Calculated properties

SrZrBi2O8 (space group C2/m) / r²SCAN / mean distance from the Bi site to its 4 nearest neighbours 2.103 Å
InCu<sub>2</sub>Sb (space group R-3m, rhombohedral) / HSE06 (remark: doubtful: it relaxed to a cell whose proportions differ from the given one's by over 8%) / computed band gap 0.0 eV
Y2PdGa (space group Amm2) / HSE06 / formation energy -0.9 eV per atom
Au4BP (space group P4/mmm) / r²SCAN / density 13.72 g/cm³ / mean distance to the nearest neighbour 2.471 Å / lattice constant a 4.014 Å / lattice constant c 6.232 Å / mean distance from the Au site to its 10 nearest neighbours 2.776 Å
HfTiGe<sub>2</sub>Si<sub>2</sub> (space group C2, monoclinic) / PET-OMAD-S (machine-learned potential) (remark: without LO-TO splitting) / highest zone-center phonon 357 cm⁻¹
Ba<sub>2</sub>AgAuSb<sub>2</sub> (space group P-6m2, hexagonal) / PET-OMat-S (machine-learned potential) / lowest optical phonon at the zone centre (negative if imaginary) 43.40 cm⁻¹
Nb<sub>4</sub>SiC<sub>2</sub>Sb (space group P-6m2, hexagonal) / r²SCAN / density 7.589 g/cm³ / mean distance to the nearest neighbour 2.359 Å / lattice constant a 3.303 Å / lattice constant c 12.63 Å / mean distance from the Nb site to its 3 nearest neighbours 2.227 Å
Mg<sub>4</sub>Sc<sub>4</sub>ZnNi (space group Cmmm, orthorhombic) / SevenNet-l3i5 (machine-learned potential) (remark: doubtful: it relaxed to a cell whose proportions differ from the given one's by over 8%; without LO-TO splitting) / highest zone-center phonon 246 cm⁻¹
Cd<sub>3</sub>HgSTe<sub>3</sub> (space group Pm, monoclinic), at 3 GPa / PET-OMat-S (machine-learned potential) / volume 32 Å³ per atom
RbMgAgTe<sub>2</sub> (space group I-4m2, tetragonal), -0.5% uniaxial strain along [001] / SCAN / volume 32 Å³ per atom
Cs<sub>3</sub>RbCu<sub>2</sub>As<sub>2</sub> (space group Pm, monoclinic) / PET-OMAD-S (machine-learned potential) / bulk modulus 17 GPa
HfVPtS<sub>6</sub> (space group P3m1, trigonal), on the lattice of HfNbPtS6 / r²SCAN / magnetic moment 0.1 μB per atom